formula & space group & theory & remark & enthalpy of formation [eV per atom] & experiment \\
\hline
Pd$_3$AgCu$_2$ & P-3m1, No. 164 & optB88-vdW & - & -0.1 & - \\
TiNb$_5$W$_2$Al$_4$ & I4mm, No. 107 & DFT (r2SCAN) & - & -0.2 & - \\
Hf$_3$VC$_4$ & I4/mmm, No. 139 & DFT-LDA & doubtful: it includes the strain energy of another functional's geometry & -0.8 & - \\
Mg2ScCu & F-43m & hybrid DFT (HSE06) & - & -0.1 & - \\
ZnInGaTe3S & P1 & DFT (PBEsol) & - & -0.4 & - \\
CaCdSi & P4/nmm, No. 129 & vdW-DF3-opt1 & - & -0.4 & - \\
BaAu2O2 & I41/amd & DFT (r2SCAN) & - & -1.3 & - \\
InFeF$_6$ & P-1, No. 2 & MS1 & doubtful: it includes the strain energy of another functional's geometry & -2.4 & - \\
VRu$_3$ & Pm-3m, No. 221 & RPA@PBEsol & doubtful: it includes the strain energy of another functional's geometry & -0.1 & - \\
Ca6SeTe3S2 & C2 & DFT (r2SCAN) & doubtful: it includes the strain energy of another functional's geometry & -2.1 & - \\
ScAu2Sn & P4/mmm & AM05 & - & -0.6 & - \\
Na$_2$CuAs & Cmcm, No. 63 & DFT (PBEsol) & - & -0.3 & - \\
Na$_4$H$_4$TeS$_3$ & Cm, No. 8 & r2SCAN+D3(BJ) & - & -0.6 & - \\
VTaAl$_6$ & P4/mmm, No. 123 & vdW-DF-C09 & doubtful: it includes the strain energy of another functional's geometry & -0.3 & - \\
LaCaCu2Ga2 & P-3m1 & vdW-DF3-opt1 & - & -0.4 & - \\
Au$_2$GeSe$_3$ & Cc, No. 9 & MACE-MPA-0 (machine-learned potential) & - & -0.1 & - \\
A15 V$_3$Pd & - & DFT (PBEsol) & - & -0.2 & - \\
PtPbSeTe & Amm2, No. 38 & optB88-vdW & doubtful: it includes the strain energy of another functional's geometry & -0.2 & - \\
Mo$_6$PtAg & Pm-3, No. 200 & vdW-DF-C09 & doubtful: it includes the strain energy of another functional's geometry & 0.1 & - \\
Be$_2$Si$_2$BiSb$_3$ & C2, No. 5 & PET-OMAD-S (machine-learned potential) & - & 0.1 & - \\
Au$_3$Ag$_2$In & P-6m2, No. 187 & DFT (PBEsol) & - & 0.0 & - \\
CaC$_4$Se$_4$ & I4$_1$/amd, No. 141 & DFT (PBEsol) & - & 0.3 & - \\
HfTeH$_2$ & Pmn2$_1$, No. 31 & DFT (r2SCAN) & - & -0.6 & - \\
Zn4S2SeTe & Cm & optB86b-vdW & doubtful: it includes the strain energy of another functional's geometry & -0.7 & - \\
RuNiGe$_2$ & P4/mmm, No. 123 & DFT-LDA & - & -0.2 & - \\
BaAg2SiSe3S & Cm & PET-OMat-S+D3(BJ) (machine-learned potential) & - & -0.8 & - \\
TaVPt$_6$ & Cmmm, No. 65 & rSCAN & doubtful: it includes the strain energy of another functional's geometry & -0.6 & - \\
YAuS$_2$ & R-3m, No. 166 & PET-OMAD-S (machine-learned potential) & - & -1.3 & - \\
Nb2Mn3Si & R-3m & mBEEF & doubtful: it includes the strain energy of another functional's geometry & -0.2 & - \\
ZnAl2SnN4 & I-4 & MACE-MPA-0+D3(BJ) (machine-learned potential) & - & -0.8 & - \\
monoclinic Ga$_2$S$_3$ & Cc, No. 9 & PET-OMat-S+D3(BJ) (machine-learned potential) & - & -0.8 & formation enthalpy -122.8 kcal/mol (298 K) \\
PbGeSi$_6$ & Amm2, No. 38 & DFT (r2SCAN) & - & 0.2 & - \\